- Al4Sb3P in P-43m: HSE06 calculated largest energy gap near the Fermi level 1.527 eV, calculated energy gap between occupied and unoccupied states 1.527 eV
- Ga2O3 in P-1, neutral O interstitial, 30-atom cell: rVV10 calculated largest energy gap near the Fermi level 1.659 eV, calculated energy gap between occupied and unoccupied states 1.659 eV; vs expt.: undoped Ga2O3 (β, C2/m): band gap 4.8 eV (298 K)